First-principles data

## a-Ga2O3, O atom (bonded to 3 Ga; 2.52 Å from the defect) at an O vacancy (charge +2; the missing O was bonded to 3 Ga; nearest metals Ga at 2.6 Å, Ga at 2.8 Å, Ga at 2.8 Å, Ga at 3.0 Å and Ga at 3.2 Å)
HSE06 on r2SCAN geometries results
remark: such values missed their lab check; a learned potential made the glass
quadrupole coupling C_Q of ¹⁷O: 6.30 MHz